SnSi₃O₈ (space group P2/m)
functional: PET-OMat-S (machine-learned potential)
directionally averaged lattice thermal conductivity κL at 300 K: 23.83 W/m·K
orientation-averaged phonon thermal conductivity at 300 K for isotopically pure material: 24.47 W/m·K

LiNbO₂ (space group P6₃/mmc), +2% [112̄0] uniaxial strain
functional: PET-MAD-S 1.6+D3(BJ) (machine-learned potential)
directionally averaged lattice thermal conductivity κL at 300 K: 13.27 W/m·K
in-plane (⊥ c) lattice thermal conductivity at 300 K: 17.91 W/m·K
κL along the c axis at 300 K: 3.982 W/m·K
orientation-averaged phonon thermal conductivity at 300 K for isotopically pure material: 13.38 W/m·K

YBiO₃ (space group R3̄)
functional: PET-OMat-S (machine-learned potential)
directionally averaged lattice thermal conductivity κL at 300 K: 2.660 W/m·K
in-plane (⊥ c) lattice thermal conductivity at 300 K: 2.735 W/m·K
κL along the c axis at 300 K: 2.512 W/m·K
orientation-averaged phonon thermal conductivity at 300 K for isotopically pure material: 2.661 W/m·K

RbAuO₂ (space group Cmcm)
functional: PET-OMat-S (machine-learned potential)
directionally averaged lattice thermal conductivity κL at 300 K: 3.745 W/m·K
orientation-averaged phonon thermal conductivity at 300 K for isotopically pure material: 3.752 W/m·K

B₃N₂As (space group I4̄m2)
functional: PET-MAD-S 1.6 (machine-learned potential)
directionally averaged lattice thermal conductivity κL at 300 K: 62.42 W/m·K
in-plane (⊥ c) lattice thermal conductivity at 300 K: 76.16 W/m·K
orientation-averaged phonon thermal conductivity at 300 K for isotopically pure material: 64.66 W/m·K

MgHg₂ZnTe₄ (space group R3m)
functional: GGA-PBEsol
remark: doubtful
directionally averaged lattice thermal conductivity κL at 300 K: 1.496 W/m·K
in-plane (⊥ c) lattice thermal conductivity at 300 K: 1.820 W/m·K
κL along the c axis at 300 K: 0.847 W/m·K
orientation-averaged phonon thermal conductivity at 300 K for isotopically pure material: 1.509 W/m·K

Cd₃HgSe₄ (space group R3m)
functional: PET-MAD-S 1.6 (machine-learned potential)
directionally averaged lattice thermal conductivity κL at 300 K: 1.181 W/m·K
in-plane (⊥ c) lattice thermal conductivity at 300 K: 1.412 W/m·K
κL along the c axis at 300 K: 0.719 W/m·K
orientation-averaged phonon thermal conductivity at 300 K for isotopically pure material: 1.191 W/m·K

InGa₂PBi₂ (space group I4̄m2)
functional: r²SCAN
remark: doubtful; metallic, and in good metals electrons carry most of the heat; the lattice part leaves out scattering by electrons, so may be too high
directionally averaged lattice thermal conductivity κL at 300 K: 3.177 W/m·K
κL along the c axis at 300 K: 2.404 W/m·K
orientation-averaged phonon thermal conductivity at 300 K for isotopically pure material: 3.184 W/m·K

In₄AlPBi₄ (space group I4̄m2)
functional: GGA-PBEsol
remark: doubtful; metallic, and in good metals electrons carry most of the heat; the lattice part leaves out scattering by electrons, so may be too high
directionally averaged lattice thermal conductivity κL at 300 K: 2.167 W/m·K
in-plane (⊥ c) lattice thermal conductivity at 300 K: 2.617 W/m·K
orientation-averaged phonon thermal conductivity at 300 K for isotopically pure material: 2.168 W/m·K

Al₄AsSb₃ (space group I4̄2m)
functional: PET-OMAD-S (machine-learned potential)
remark: doubtful
directionally averaged lattice thermal conductivity κL at 300 K: 28.97 W/m·K
in-plane (⊥ c) lattice thermal conductivity at 300 K: 29.99 W/m·K
κL along the c axis at 300 K: 26.95 W/m·K
orientation-averaged phonon thermal conductivity at 300 K for isotopically pure material: 29.45 W/m·K

MgHg3Te4 (space group P-43m)
functional: GGA-PBEsol
directionally averaged lattice thermal conductivity κL at 300 K: 1.104 W/m·K

wurtzite ZnS (space group P6₃mc)
functional: r²SCAN
directionally averaged lattice thermal conductivity κL at 300 K: 37.38 W/m·K
in-plane (⊥ c) lattice thermal conductivity at 300 K: 37.39 W/m·K
κL along the c axis at 300 K: 37.38 W/m·K
orientation-averaged phonon thermal conductivity at 300 K for isotopically pure material: 41.60 W/m·K
measured: ZnS (phase not stated): thermal conductivity = 0.27 W/(cm K) (300 K, pulse method), thermal conductivity = 27 W/(m K) (grade ZnS(m)); ZnS (wurtzite, P63mc): thermal conductivity = 27 W/(m K) (in the basal plane)

delafossite YCuO₂ (space group R3̄m), (0001) plane strained biaxially by +1.6%
functional: PET-OMAD-S+D3(BJ) (machine-learned potential)
directionally averaged lattice thermal conductivity κL at 300 K: 16.39 W/m·K
in-plane (⊥ c) lattice thermal conductivity at 300 K: 15.12 W/m·K
κL along the c axis at 300 K: 18.92 W/m·K
orientation-averaged phonon thermal conductivity at 300 K for isotopically pure material: 16.54 W/m·K

In₃GaBi₄ (space group I4̄2m)
functional: r²SCAN
remark: doubtful: two programs disagree under PBEsol; metallic, and in good metals electrons carry most of the heat; the lattice part leaves out scattering by electrons, so may be too high
directionally averaged lattice thermal conductivity κL at 300 K: 6.585 W/m·K
in-plane (⊥ c) lattice thermal conductivity at 300 K: 6.883 W/m·K
κL along the c axis at 300 K: 5.990 W/m·K
orientation-averaged phonon thermal conductivity at 300 K for isotopically pure material: 6.590 W/m·K

Al2SbBi (space group I-42d)
functional: GGA-PBEsol
remark: doubtful
directionally averaged lattice thermal conductivity κL at 300 K: 12.92 W/m·K
in-plane (⊥ c) lattice thermal conductivity at 300 K: 13.10 W/m·K
κL along the c axis at 300 K: 12.55 W/m·K
orientation-averaged phonon thermal conductivity at 300 K for isotopically pure material: 12.96 W/m·K

MgZn₂O₃ (space group P3m1), pressurized to 5 GPa
functional: PET-OMAD-S+D3(BJ) (machine-learned potential)
directionally averaged lattice thermal conductivity κL at 300 K: 29.95 W/m·K
in-plane (⊥ c) lattice thermal conductivity at 300 K: 33.22 W/m·K
κL along the c axis at 300 K: 23.41 W/m·K
orientation-averaged phonon thermal conductivity at 300 K for isotopically pure material: 32.15 W/m·K